DFT results

rutile SnO2 (P42/mnm), Zn on Sn's site, net spin 2 μB at charge 0 and 1 μB at charge -1; r²SCAN (remark: the same atoms are lower as another defect); mass-weighted displacement ΔQ between the charge states (0/-1): 0.71 amu^½ Å; largest displacement of an atom between the charge states (0/-1): 0.03 Å
the reaction SiFI2* → SiFI* + I* on Si/Ti-terminated Ti5Si3(0001); rev-vdW-DF2 (remark: not checked against measurements; the program warned about an electronic state); reaction energy (each species adsorbed separately): -1.43 eV
monoclinic HfO2 (P21/c), Mg on Hf's site next to interstitial Cu, charge 0, spin 1/2, about C1 symmetry, nucleus: O with 1 Cu at 1.91 Å, 2 Hf at 2.07 to 2.16 Å and 1 Mg at 2.14 Å, 1.91 Å from the atom with the most spin; HSE06; net p spin on the atom (in its PAW sphere): 0.070 electrons
Mn diffusion along the Σ13 (510)[001] symmetric tilt grain boundary in fcc Cu; r²SCAN (remark: this method missed its lab check); migration barrier of the pair of substitutional Mn and a vacancy on Cu sites (along [001]): 1.22 eV; migration barrier of the pair of substitutional Mn and a vacancy on Cu sites (along [1-50]): 1.76 eV; migration barrier of the Mn interstitial or interstitialcy (along [001]): 0.90 eV; migration barrier of the Mn interstitial or interstitialcy (along [1-50]): 2.02 eV
gas–solid reaction 1 MoBr4(g) + 10/3 SiH3N(CH3)2(g) → 1 MoSi2(s) + 4/3 SiBr3N(CH3)2(g) + 2 CH3NCH2(g) + 6 H2(g); optB88-vdW//rev-vdW-DF2 (remark: this method missed its lab check, putting depositions too far uphill); electronic reaction energy: -0.80 eV; reaction free energy with each gas at 1 bar (200 °C): -3.78 eV; reaction free energy with each gas at 1 bar (300 °C): -4.29 eV; reaction free energy with each gas at 1 bar (400 °C): -4.82 eV
ruthenium(0001) carrying a quarter monolayer of oxygen in hcp hollows, (2×2), band of the symmetric C-H stretch of CH3 bonded to C (one mode per cell) at the reacting site after the step ZnEt2 → ZnEt* + Et*, in-plane cell area of 1.0 nm²; r2SCAN+rVV10 (remark: not checked against measurements; the product may have lower forms); infrared intensity (per cell, field normal to the surface): 6.6 km/mol
near-interface V_N–H defect in the Al2SiO5/GaN(0001) stack, 1.5 Å deep in GaN, interface 1, Ga-face (0001) GaN/Al2SiO5; r²SCAN (remark: one site in one model; the passivant doesn't stay bonded at the defect; its depth differs with its charge; this method missed its lab check); O-H bond length (charge state +4): 0.992 Å; harmonic O-H stretch wavenumber (charge state +4): 3245 cm-1; anharmonic O-H stretch wavenumber (charge state +4): 2923 cm-1; harmonic O-D stretch wavenumber (charge state +4): 2363 cm-1; anharmonic O-D stretch wavenumber (charge state +4): 2195 cm-1
free-standing Hf0.5Zr0.5O2 slab (parent phase: monoclinic P21/c, orientation: (111), cation layers: 6), Hf and Zr in alternate planes, bare, doped with 1 La for Hf and 1 interstitial H per 49 Å² cell, dopants in the outermost cation layer; one-shot HSE06 on r2SCAN+rVV10 orbitals and geometries (remark: the same calculation in r2SCAN+rVV10 missed its lab check); segregation energy from the film's middle (negative if favorable): -2.834 eV per La
zinc-blende GaAs (F-43m), As on Ga's site next to Te on As's site, in its lowest form at each charge; HSE06 (remark: a charge isn't stable at this strain); transition level above the valence band top at a hydrostatic volume change of +1.5% (+1/0): 1.290 eV; transition level above the valence band top at +2% biaxial strain in the (001) plane in the most favourable orientation (+1/0): 1.115 eV; transition level above the valence band top at +1% strain under uniaxial stress along [110] in the most favourable orientation (+1/0): 1.279 eV
dissociation of adsorbed AlH(CH3)2 into adsorbed AlH(CH3) and CH3 on Al-terminated Al3Ti(110) with 10.0 preadsorbed Cl atoms per nm², in-plane cell area 1.4 nm²; optB88-vdW//rev-vdW-DF2 (remark: the same calculation in rev-vdW-DF2 missed its lab check on clean surfaces' barriers; the layer has a lower arrangement that the search missed; the surface itself rearranges; may include a further rebuilding of the surface; only an estimate, as no saddle converged; it binds differently on the clean surface; the clean surface's value is doubtful); energy of the transition state less that on the clean surface, both relative to the gas: 0.92 eV
monoclinic CoGe; r²SCAN (remark: not checked against measurements); share of the Fermi surface area (open sheets): 100 %
CH3 adsorbed on Al-terminated RuAl(100) precovered with 1.9 chd per nm², 1.61 nm² cell, chd: 1,3-cyclohexadiene; r2SCAN+rVV10//rev-vdW-DF2 (remark: the same calculation in rev-vdW-DF2 missed its lab check on clean surfaces); adsorption energy (negative if bound): -2.16 eV
short-circuited Pt(111)/wurtzite AlN(0001)/Pt(111) capacitor, 8 cation planes thick, fcc Pt strained to fit the film, abrupt single-domain model, with 1/3 H added for each outermost cation at its top interface, polarized away from the top interface; PBEsol on r2SCAN+rVV10 geometries (remark: not checked against measurements; an electrode reconstructed); out-of-plane electric field in the film (negative if it opposes the polarization): 0.5 MV/cm
reaction Sc(Me-amd)Cp2* → Sc(Me-amd)(Cp)* + (Cp)* on Sc/Si-terminated ScSi(010) (axes c < a < b), Me-amd: N,N'-dimethylacetamidinate; r2SCAN+rVV10//rev-vdW-DF2 (remark: this method puts whole depositions too far uphill; an adsorbate's ring lies on the surface, and has nearly left its metal); reaction energy (each species adsorbed separately): -0.68 eV
SH- and H-passivated Ge(100)-2×1 (one of each per dimer, SH lining one side of the row and H the other), surface S atom (bonded to Ge, and to Hf of the adsorbate; accepting an H bond from S; 0.1 Å below the adsorbate-free surface's top heavy atom) beside the adsorbed product of the step S-H* + Hf(NMe2)4 → S-Hf(NMe2)3* + HNMe2, coverage = 0.78/nm2; r2SCAN ΔSCF on r2SCAN+rVV10 geometries (remark: its lab check passed, but had no case like this; the product may have lower forms); core-level S 2p3/2 binding energy (from the vacuum level of the adsorbate-free surface, calibrated to one measured line): 166.04 eV
α-Al2O3, Ir on the Al site (Ir_{Al}), charge +1, spin 1/2, about C3 symmetry, nucleus: Al with 6 O at 1.84 to 1.99 Å, 3.57 Å from the atom with the most spin, mean of 3 alike; DD-PBE0 on HSE06 geometries (remark: the isotropic part lacks core polarization); isotropic ²⁷Al hyperfine coupling a: 1.37 MHz; axial ²⁷Al hyperfine coupling b (A∥ = a + 2b): 0.69 MHz
amorphous phase of In-Ga-Zn-O with 4:1:1 cation stoichiometry, O atom (bonded to 2 In and 1 Ga; 3.69 Å from the defect) at an O vacancy (charge +2; the missing O was bonded to 2 In and 1 Ga; nearest metals In at 2.0 Å, Ga at 2.1 Å, In at 2.7 Å, Zn at 3.1 Å and Ga at 3.1 Å); r²SCAN (remark: such values missed their lab check; a learned potential made the glass); quadrupole coupling C_Q of ¹⁷O: 4.71 MHz; field-gradient asymmetry η: 0.70
aqueous cleavage of the Si-O bond of Si(CH2Cl)(CH3)2-OSiH3 (a cluster model of a silylated oxide or low-k film) by HF with H3O⁺, reactants plus 3 explicit H2O, preformed etchant complex conc. 1 M, direct non-adduct route; r2SCAN-D4/SMD//B3LYP-D4 (remark: this method missed its lab check); Gibbs energy of the reactant complex relative to the separated reactants (25 °C): 31.1 kJ/mol; Gibbs energy of the transition state relative to the separated reactants (Si-F forms, Si-O breaks and 3 H transfers, 25 °C): 81.2 kJ/mol; Gibbs energy of the product complex relative to the separated reactants (25 °C): 22.8 kJ/mol
the reaction Ni(tmeda)Cl2* + Si* → Ni(tmeda)Cl* + SiCl* on Ni/Si-terminated NiSi(111) precovered with 2.6 Si per nm², 1.54 nm² cell, tmeda: tetramethylethylenediamine; rev-vdW-DF2 (remark: this method missed its lab check on clean surfaces' barriers; the clean surface's cell may differ in width; the clean surface's value is doubtful; further bonds break past the saddle; it binds differently on the clean surface); energy of the transition state less that on the clean surface, both relative to the gas: 0.16 eV
In-Zn-O in the amorphous phase (In:Zn at. ratio 5:1), In atom (bonded to 6 O at 2.08 to 2.41 Å), defect-free, melt-quenched sample 4; r2SCAN with semicore states (remark: such values missed their lab check, which had only other elements; a learned potential made the glass; the sign means little, as η is near 1); quadrupole coupling C_Q of ¹¹⁵In: 230 MHz
fourth intermediate in the aqueous cleavage of the Hf-O bond of Hf(OH)3-OHf(OH)3 (a cluster model of HfO2) by H3PO4, 2 further explicit waters, etchant at 1 mol/L, a path on which the metal first binds the new group; at this point: with the bond whole and a new group other than water on the metal; B3LYP-D4/C-PCM; Hf-O distance (bond to the leaving group): 2.093 Å
S_O substitutional defect near the interface of amorphous Al2O3 on 1L MoS2, 6.6 Å from interface 1 in a-Al2O3, coordinated by 3 Al; HSE06+D3(BJ) (remark: one site in one model); net spin moment (charge state +1): 1 μB; length of the S atom's shortest bond, to Al (charge state +1): 2.206 Å; intrinsic atomic orbital (IAO) charge of the S atom (charge state +1): -0.02 e; largest Hirshfeld spin of one atom, on S (charge state +1): 0.56 μB
the gas-phase reaction CH3CH2NH2 → C2H4 + NH3; r2SCAN+rVV10//PBE0-D3(BJ) (remark: the same calculation in ωB97M-V missed its lab check on main-group barriers); activation enthalpy at 298 K (one step): 270.2 kJ/mol
Zn-doped GaP (F-43m, 6.25% of Ga sites substituted, 1.5×10²¹ cm⁻³), periodically repeated neutral dopants, lattice constants fixed at the undoped r2SCAN values, no SOC; r²SCAN (remark: not checked against measurements); shift of the valence band edge on doping (aligned at the host's cores): 0.146 eV; spectral weight kept by the valence band edge: 97 %; share of the valence band edge on Zn: 3.5 %; shift of the conduction band edge on doping (aligned at the host's cores): 0.122 eV; spectral weight kept by the conduction band edge: 99 %; share of the conduction band edge on Zn: 2.1 %